alpha-aluminium oxide, iron at an interstitial site (Feᵢ), charge +1, spin 3/2, about Ci symmetry, nucleus: Al with 6 O at 1.84 to 1.98 Å, 3.68 Å from the atom with the most spin, mean of 2 alike | DD-PBE0 on HSE06 geometries | e²qQ/h of ²⁷Al: -2.47 MHz | spin-up minus spin-down electron count in the atom's Voronoi cell: 0.002 electrons